First-principles data

Within r2SCAN+rVV10, Sc2SnSiSe6 (P-1, triclinic) is found to have a calculated density of 4.29 g cm⁻³, a signed distance to the hull of all other phases (positive above) of 72 meV/atom and an atomization energy per atom of 4.46 eV/atom. Within r2SCAN+U, AgMoPO4F2 (P-1, triclinic) is found to have a calculated density of 4.55 g cm⁻³, a signed distance to the hull of all other phases (positive above) of 26 meV/atom and a total DOS at the Fermi energy of 0.03 per eV per atom. the manganese palladium fluoride Mn3PdF8 (R-3, rhombohedral) was studied in r2SCAN+U, where its calculated density equals 4.82 g cm⁻³ and its signed distance to the hull of all other phases (positive above) equals 24 meV/atom. the strontium scandium zirconium nitride SrScZrN3 (P2/c, monoclinic) was studied in DFT (r2SCAN), where its calculated density equals 5.48 g cm⁻³, its signed distance to the hull of all other phases (positive above) equals 29 meV/atom and its atomization energy per atom equals 6.05 eV/atom. Within r2SCAN+rVV10, the zinc manganese tungsten sulfide Zn2MnWS6 (C2, monoclinic) is found to have a calculated density of 4.12 g cm⁻³, a signed distance to the hull of all other phases (positive above) of 232 meV/atom and an atomization energy per atom of 4.04 eV/atom. Within r2SCAN+rVV10, the copper selenide Cu2Se3 (Pnnm, orthorhombic) is found to have a calculated density of 5.96 g cm⁻³, a signed distance to the hull of all other phases (positive above) of 41 meV/atom, an atomization energy per atom of 3.40 eV/atom and a total DOS at the Fermi energy of 0.55 per eV per atom. Within r2SCAN+rVV10, the silver titanium niobium sulfide Ag2TiNbS4 (P6_3/mmc, hexagonal) is found to have a calculated density of 5.32 g cm⁻³, a signed distance to the hull of all other phases (positive above) of 40 meV/atom, an atomization energy per atom of 4.79 eV/atom and a total DOS at the Fermi energy of 0.37 per eV per atom. the cesium copper oxide Cs2CuO3 (Cmcm, orthorhombic) was studied in DFT (r2SCAN), where its calculated density equals 4.71 g cm⁻³, its signed distance to the hull of all other phases (positive above) equals 205 meV/atom and its atomization energy per atom equals 3.23 eV/atom.